LaPd$_{2}$Si$_{2}$ in I4/mmm, tetragonal
functional: r²SCAN
C$_{11}$: 203 GPa
C$_{12}$: 72.4 GPa
C$_{13}$: 102 GPa
C$_{33}$: 203 GPa
C$_{44}$: 71.2 GPa
C$_{66}$: 46.4 GPa

La$_{3}$Cu$_{3}$Au in Imm2, orthorhombic
functional: r²SCAN
C$_{44}$: 13.8 GPa
C$_{55}$: 12.9 GPa
C$_{66}$: 19.6 GPa

Sr$_{2}$SiF$_{8}$ in C2/m, monoclinic
functional: r²SCAN
remark: elastically unstable
C$_{44}$: 14.1 GPa
C$_{55}$: 48.6 GPa
C$_{66}$: 2.8 GPa
C$_{15}$: -9.2 GPa
C$_{25}$: 11.9 GPa
C$_{35}$: -1.1 GPa

antiperovskite Nd3PbN in Pm-3m
functional: r2SCAN+rVV10
C$_{11}$: 169 GPa
C$_{12}$: 42.8 GPa
C$_{44}$: 46.9 GPa

CdGeO3 ilmenite in R-3
functional: r²SCAN
C$_{11}$: 326 GPa
C$_{12}$: 153 GPa
C$_{13}$: 104 GPa
C$_{33}$: 243 GPa
C$_{44}$: 39.2 GPa
C$_{14}$: 12.1 GPa

Mn5GaSe8 in F-43m
functional: r²SCAN
C$_{11}$: 74.6 GPa
C$_{12}$: 58.2 GPa
C$_{44}$: 31.1 GPa

Na$_{3}$Mg$_{2}$SbS$_{6}$ in C2/m, monoclinic
functional: r²SCAN
C$_{46}$: 4.7 GPa

BiSb$_{2}$As in R3m, rhombohedral
functional: r2SCAN+rVV10
C$_{11}$: 77.1 GPa
C$_{12}$: 29.6 GPa
C$_{13}$: 15.6 GPa
C$_{33}$: 32.1 GPa
C$_{44}$: 10.2 GPa
C$_{14}$: -2.6 GPa

Ca$_{2}$Ni$_{2}$In in C2/c, monoclinic
functional: r²SCAN
C$_{46}$: 0.3 GPa

Na$_{6}$PbI$_{8}$ in Fm$\bar{3}$m, cubic
functional: r2SCAN+rVV10
C$_{11}$: 35.1 GPa
C$_{12}$: 7.2 GPa
C$_{44}$: 7.5 GPa

Mg$_{2}$Ag$_{4}$ZnGa$_{2}$ in C2/m, monoclinic
functional: r²SCAN
C$_{11}$: 112 GPa
C$_{12}$: 76.8 GPa
C$_{13}$: 48.3 GPa
C$_{22}$: 86.3 GPa
C$_{23}$: 54.7 GPa
C$_{33}$: 150 GPa

Sr$_{6}$YAl(BO$_{3}$)$_{6}$ in R$\bar{3}$, rhombohedral
functional: r²SCAN
C$_{11}$: 148 GPa
C$_{12}$: 49.8 GPa
C$_{13}$: 61.3 GPa
C$_{33}$: 211 GPa
C$_{44}$: 47.5 GPa
C$_{14}$: 0.0 GPa

monoclinic Rb$_{2}$KScF$_{6}$
functional: r²SCAN
C$_{44}$: 13.5 GPa
C$_{55}$: 12.0 GPa
C$_{66}$: 21.0 GPa
C$_{15}$: -1.5 GPa
C$_{25}$: 1.4 GPa
C$_{35}$: -1.4 GPa

Y$_{5}$Ag$_{4}$Zn in P4/mmm, tetragonal
functional: r²SCAN
C$_{11}$: 106 GPa
C$_{12}$: 52.8 GPa
C$_{13}$: 54.3 GPa
C$_{33}$: 103 GPa
C$_{44}$: 36.6 GPa
C$_{66}$: 37.5 GPa

CrIrTe$_{4}$ in C2/m, monoclinic
functional: r2SCAN+rVV10
C$_{11}$: 55.2 GPa
C$_{12}$: 43.6 GPa
C$_{13}$: 28.0 GPa
C$_{22}$: 107 GPa
C$_{23}$: 30.1 GPa
C$_{33}$: 104 GPa

HfZr$_{4}$Ru in C2/m, monoclinic
functional: r²SCAN
C$_{11}$: 222 GPa
C$_{12}$: 80.8 GPa
C$_{13}$: 57.7 GPa
C$_{22}$: 189 GPa
C$_{23}$: 84.3 GPa
C$_{33}$: 185 GPa